{"compound": "CsLiSnS₂", "space_group": "No. 12", "method": "N12", "CBM effective mass [m₀]": 0.48}
{"compound": "Pb₂Cd₃STe₄", "space_group": "No. 160", "method": "rev-vdW-DF2", "CBM effective mass [m₀]": 0.18}
{"compound": "BaAg2Te2", "space_group": "P-3m1", "method": "WC", "CBM effective mass [m₀]": 0.10}
{"compound": "LiAgCdSiSe3Te", "space_group": "P1", "method": "optB88-vdW", "CBM effective mass [m₀]": 0.15}